Computed values

zircon-type hafnium orthosilicate, B$_{\mathrm{Si}}$–V$_{\mathrm{O}}$ center, charge +2, spin 1/2, about Cs symmetry, nucleus: Hf with 8 O at 2.10 to 2.31 Å, 4.07 Å from the atom with the most spin by r2SCAN on HSE06 geometries => net spin on the atom (in its Voronoi cell) 0.003 electrons
amorphous oxide of Ga and Zn in the atomic ratio 5:1, O atom (bonded to 3 Ga and 1 Zn; to 2 Ga and 1 Zn without the defect; 2.44 Å from the defect) at interstitial H (charge -1; as H on metal; nearest metals Ga at 1.6 Å, Ga at 2.3 Å, Ga at 2.6 Å, Ga at 3.0 Å and Ga at 3.2 Å) by DFT-r2SCAN (remark: such values missed their lab check; a learned potential made the glass; usually not the lowest form at this charge) => quadrupole coupling C_Q of ¹⁷O 3.43 MHz, field-gradient asymmetry η 0.51
AlN, layered hexagonal, buckling suppressed by constraint, cation-site dopants Li (12.5%) and Si (25%), 0 GPa, Al$_{30}$Si$_{12}$Li$_6$N$_{48}$ quasirandom supercell, single configuration by DFT-r2SCAN (remark: not checked against measurements) => lattice constant a 3.292 Å, lattice constant c 4.057 Å
defect complex V_O + 2 H near the heterointerface of an amorphous La$_2$O$_3$ film on amorphous SiO$_2$, within non-crystalline SiO$_2$, 6.0 Å from interface no. 1 by DFT-HSE06 (remark: one site in one model; this method missed its lab check) => isotropic Si-29 hyperfine coupling of the atom with the most spin (charge state +1) -1340.2 MHz